Within r2SCAN+D3(BJ), Y3Pt2Ga (P4/mmm) is found to have a volume per atom of 21.4 Å³/atom. Ga5PAs3Sb (Imm2) was studied in PET-OMAD-S (machine-learned potential), where its volume per atom equals 23.2 Å³/atom.